First-principles data

CoO2 in I-42d; r2SCAN+U; mass per unit volume: 2.63 g/cm³
Sr4Ti4O11 in No. 38; DFT-r2SCAN; mass per unit volume: 4.97 g/cm³; E_hull (compound itself excluded from the hull): 35 meV/atom; E_coh: 6.33 eV/atom; total DOS at the Fermi energy: 0.22 per eV per atom
LuMn4Si3N in Cmcm; DFT-r2SCAN; mass per unit volume: 7.19 g/cm³; E_coh: 4.58 eV/atom
Li4Ba4BeB29 in No. 99; DFT-r2SCAN; mass per unit volume: 3.76 g/cm³; E_hull (compound itself excluded from the hull): 60 meV/atom; E_coh: 5.57 eV/atom; total DOS at the Fermi energy: 0.12 per eV per atom
Gd2Si2O7 in P21/c; DFT-r2SCAN; mass per unit volume: 6.14 g/cm³; E_hull (compound itself excluded from the hull): 12 meV/atom; E_coh: 6.82 eV/atom; vs experiment: Gd2Si2O7 (type E (orthorhombic), Pna21): density = 5.38 g/cm³ (powder, 293 K, pycnometer)
Rb3S2F in No. 176; r2SCAN+rVV10; mass per unit volume: 3.26 g/cm³; E_hull (compound itself excluded from the hull): 11 meV/atom; E_coh: 3.29 eV/atom
Y2Pt2Te5 in No. 12; r2SCAN+rVV10; mass per unit volume: 7.55 g/cm³; E_hull (compound itself excluded from the hull): 80 meV/atom; E_coh: 4.75 eV/atom; total DOS at the Fermi energy: 0.19 per eV per atom
ScPd2Al in No. 62; DFT-r2SCAN; mass per unit volume: 7.06 g/cm³; E_hull (compound itself excluded from the hull): 89 meV/atom; E_coh: 4.83 eV/atom; total DOS at the Fermi energy: 0.59 per eV per atom
Ti3CrC in P21/m; DFT-r2SCAN; mass per unit volume: 4.93 g/cm³; E_hull (compound itself excluded from the hull): 66 meV/atom; E_coh: 5.42 eV/atom; total DOS at the Fermi energy: 0.71 per eV per atom
Nb4P3N in No. 162; r2SCAN+rVV10; mass per unit volume: 6.76 g/cm³; E_hull (compound itself excluded from the hull): 104 meV/atom; E_coh: 6.41 eV/atom; total DOS at the Fermi energy: 0.20 per eV per atom
Hf4Ta5W10 in R3m; DFT-r2SCAN; mass per unit volume: 16.67 g/cm³; E_hull (compound itself excluded from the hull): 42 meV/atom; E_coh: 7.72 eV/atom; total DOS at the Fermi energy: 0.51 per eV per atom
Hf3CdB4 in No. 156; DFT-r2SCAN; mass per unit volume: 11.17 g/cm³; E_hull (compound itself excluded from the hull): 20 meV/atom; E_coh: 6.42 eV/atom; total DOS at the Fermi energy: 0.14 per eV per atom
SnSiTe3 in No. 162; r2SCAN+rVV10; mass per unit volume: 5.59 g/cm³; E_coh: 3.35 eV/atom; total DOS at the Fermi energy: 0.402 per eV per atom
GaTi2SiN5 in No. 20; DFT-r2SCAN; mass per unit volume: 4.71 g/cm³; E_hull (compound itself excluded from the hull): 140 meV/atom; E_coh: 5.76 eV/atom; total DOS at the Fermi energy: 0.11 per eV per atom
Fr3RaPt2PbSb3 in No. 6; r2SCAN+rVV10; mass per unit volume: 7.92 g/cm³; E_hull (compound itself excluded from the hull): 45 meV/atom
NiTi2NbN5 in No. 187; DFT-r2SCAN; mass per unit volume: 5.27 g/cm³; E_hull (compound itself excluded from the hull): 309 meV/atom; E_coh: 5.83 eV/atom; total DOS at the Fermi energy: 0.18 per eV per atom
Bi2SO5 in No. 1; r2SCAN+rVV10; mass per unit volume: 7.63 g/cm³; E_hull (compound itself excluded from the hull): 26 meV/atom; E_coh: 4.26 eV/atom
Hg2MnF6 in No. 14; r2SCAN+U+rVV10; mass per unit volume: 8.56 g/cm³; E_hull (compound itself excluded from the hull): 21 meV/atom
CuVF4 in No. 18; r2SCAN+U; mass per unit volume: 4.42 g/cm³; E_hull (compound itself excluded from the hull): 121 meV/atom; total DOS at the Fermi energy: 0.57 per eV per atom
RuIrO3(TeO3) in No. 4; r2SCAN+rVV10; mass per unit volume: 7.88 g/cm³; E_hull (compound itself excluded from the hull): 134 meV/atom; E_coh: 4.75 eV/atom; total DOS at the Fermi energy: 0.12 per eV per atom
cesium hexafluorosilicate in No. 225; DFT-r2SCAN; mass per unit volume: 3.86 g/cm³; E_hull (compound itself excluded from the hull): -87 meV/atom; E_coh: 4.69 eV/atom
calcium carbonate in No. 4; DFT-r2SCAN; mass per unit volume: 2.86 g/cm³; E_coh: 6.05 eV/atom; vs experiment: CaCO3 (R-3c): density = 2.7102 g/cm³ (293 K, given as specific gravity), cohesive energy = 2850 kJ/mol (standard enthalpy of atomization)
HgZnSe2 in R3m; r2SCAN+rVV10; mass per unit volume: 6.89 g/cm³; E_hull (compound itself excluded from the hull): 43 meV/atom; E_coh: 2.46 eV/atom
Y2FeS5 in No. 14; r2SCAN+rVV10; mass per unit volume: 4.19 g/cm³; E_hull (compound itself excluded from the hull): 121 meV/atom; E_coh: 5.23 eV/atom